DFT results

decomposition of surface-bound RuOF to surface-bound RuO and F on Ru(0001) with 5.9 coadsorbed N atoms per nm², slab cell with a surface area of 1.02 nm²; harmonic transition-state theory on r2SCAN+rVV10//rev-vdW-DF2 (remark: the same calculation in rev-vdW-DF2 missed its lab check on clean surfaces' barriers; the barrier may be too high, as the path starts above the reactants' lowest state); 200 °C forward rate constant, log10(k/s⁻¹) -0.2; 300 °C forward rate constant, log10(k/s⁻¹) 1.9; 400 °C forward rate constant, log10(k/s⁻¹) 3.4; common logarithm of the rate constant of the back reaction in s⁻¹ per site, at 300 °C and unit coverages 1.7
aqueous conversion of [Ce(C3H2O4)(H2O)8]⁺ (tricapped trigonal prismatic, doublet, ligand bound by 1 carboxyl O) to [Ce(C3H2O4)(H2O)7]⁺ (square antiprismatic, doublet, ligand bound by 1 carboxyl O), balanced by liquid water; ligand, in any protonation state: malonate; PBE0-D3(BJ)/SMD//B3LYP-D4 with no outer waters (remark: not checked against measurements); standard Gibbs energy change at 25 °C -0.1 kJ mol⁻¹
O-covered Mo(110) (0.50 ML, threefold sites, 2×1), Si atom (in F3Si; bonded to 3 F, and to O of the surface) of reacted SiF4 (split into F3Si (on O) and F (on Mo)), 0.89 nm⁻² coverage; RPBE ΔSCF on r2SCAN+rVV10 geometries (remark: not checked against measurements; other products may be lower); ΔBE(Si 2p3/2) vs. Si bonded to 4 F in gas-phase SiF4, after adding the work function Φ of the adsorbate-free surface -2.72 eV
tungstenite (WS2) (P63/mmc), Al_W center; G0W0 from r2SCAN + r2SCAN+rVV10 relaxation energies (remark: a lower state may be missing; the carriers may be the host's own; a doubtful quasiparticle; not converged with the cell's size; not checked against measurements); (0/−) acceptor level above the valence band 0.39 eV
gas-phase reaction SiBr2 → SiBr + Br; CCSD(T)//PBE0-D3(BJ); ΔH_diss(298 K) of the bond 354.9 kJ mol⁻¹
decomposition of Si3H8* into SiH3SiH2SiH2* and H* over Ni/Si-terminated NiSi(010) (lattice constants ordered b < a < c); harmonic transition-state theory on optB88-vdW//rev-vdW-DF2 (remark: the same calculation in rev-vdW-DF2 missed its lab check on barriers; the barrier may be too low, as DFT didn't follow the whole path); common logarithm of the rate constant of the back reaction in s⁻¹ per site, at 300 °C and unit coverages 7.7; log10 of the reactive sticking probability at 300 °C 0.0
pristine Cu(111), RuO4 adsorbed on a full inhibitor layer of HCOOH (bound by HCOOH → CHO2* + ½ H2; 6.7 per nm²), less one molecule per cell,, in-plane cell area 1.48 nm²; transition-state theory on r2SCAN+rVV10 (remark: not checked against measurements; with estimated vibrations); Arrhenius E_des for intact molecular desorption at 250 °C 2.50 eV; log10 of the pre-exponential factor for molecular desorption in s⁻¹ at 250 °C 17.0; log10(k_des/s⁻¹) for molecular desorption at 150 °C -12.8; log10(k_des/s⁻¹) for molecular desorption at 250 °C -7.0; log10(k_des/s⁻¹) for molecular desorption at 350 °C -3.2
a-SiO2 with OH coverage of 4.1 nm⁻², Si atom (in Cl4Si2; bonded to Cl and Si, and to 2 O of the surface) of the adsorbed product of the step O-H* + O-Si(SiCl3)Cl2* → (O)2Si(SiCl3)Cl* + HCl (earlier: Si2Cl6 binds at O-H and loses Cl as HCl; SiCl3 = trichlorosilyl), 0.69 nm⁻² coverage; r2SCAN ΔSCF on r2SCAN+rVV10 geometries (remark: its lab check passed, but had no case like this; one small patch, and a learned potential made the glass; the surface is metastable, as it has a lower form; the product may have lower forms); Si 2p3/2 XPS peak position on a binding-energy scale zeroed at the adsorbate-free surface's vacuum level and calibrated with one measured line 108.55 eV; Si 2p3/2 relative binding energy (substrate line set to zero) -0.31 eV; Si 2p3/2 core-level shift excluding final-state screening, relative to the same line of the substrate 0.17 eV; final-state component of the Si 2p3/2 CLS (referenced to the substrate line) -0.48 eV
gaseous NbF5(OH2)⁻, doublet, anion of: aquapentafluoroniobium; ωB97X-D3(BJ); most positive spin population of an individual fluorine atom from Hirshfeld analysis 0.06; Hirshfeld spin population on the aqua ligand 0.02
the reaction SiBrCl2* → SiCl2* + Br* on Si-terminated Mo5Si3(110); rev-vdW-DF2; r(Si···Br) of the scissile bond in the transition structure 2.40 Å; modulus of the imaginary harmonic frequency of the transition structure on a rigid slab 3 cm^-1; net charge on the adsorbate at the saddle point (Bader partitioning) -0.40 e; zero-point energy correction to the forward activation energy -0.01 eV
gas-phase reaction NbF4 → NbF3 + F; a collision-limit estimate on ωB97M-V//PBE0-D3(BJ) with Lindemann falloff (remark: not checked against measurements; a ground state's spin is unsure); log₁₀ k_ub (s⁻¹), upper bound at T = 300 °C and p(N2) = 100 Pa -33.2
an extra Zn atom in amorphous CaMgSi2O6, Fermi level at mid-gap; r2SCAN+rVV10 on r2SCAN geometries (remark: not checked against measurements; a learned potential made the glass); ground-state charge state 2 e
gas-phase reaction MoO2(iPr-amd)2 + NH3 → MoO2(NH2)(iPr-amd) + HiPr-amd, iPr-amd: N,N'-diisopropylacetamidinato; PBE0-D3(BJ); transition-state imaginary wavenumber (magnitude) 1017 cm^-1; R_TS(N-H) for bond breaking 1.302 Å; R_TS(Mo-N) for bond breaking 3.312 Å; d(N-H) of the forming bond in the transition state 1.243 Å; d(Mo-N) of the forming bond in the transition state 2.160 Å
tetragonal perovskite TiBaO3, B_i center, at the chemical-potential limit giving the lowest formation energy, Δμ(B) = -0.6 eV (elemental reference); r2SCAN with HSE06 band edges + a hydrogenic model with r2SCAN's band mass (remark: the perfect host is probably unstable at 0 K; a lower state may be missing; not checked against measurements); defect formation energy at the valence band maximum (q = +2) -3.37 eV; defect formation energy at the valence band maximum (q = +1) -0.07 eV; defect formation energy at the valence band maximum (q = 0) 3.24 eV
hydroxylated HfO2 (monoclinic) (-111), 2.3 terminal + 2.3 bridging OH/nm^2, reaction O-H* + MoF6 → O-MoF5* + HF (first ligand exchange), in-plane supercell area 1.31 nm²; ωB97M-V//r2SCAN+rVV10 (remark: not checked against measurements; includes a rearrangement after desorption; other bonds change too); desorption energy of the volatile product -0.41 eV
[Ru(C2H2N3)(H2O)5]⁺ cation in water, octahedral, singlet, ligand bound by 1 ring N; ligand, in any protonation state: 1,2,4-triazole; ωB97M-V/SMD//B3LYP-D4 with 12 explicit outer waters; net IAO charge on the outer-sphere waters 0.23 e